First-principles data

Q: What does HSEsol give for a (110)-oriented surface of MgZrZn2 [Fm-3m, no. 225] (6.9 Å thin film)?
A: The electronic density of states near the Fermi level (within about 0.2 eV) is 0.434 states/eV per atom.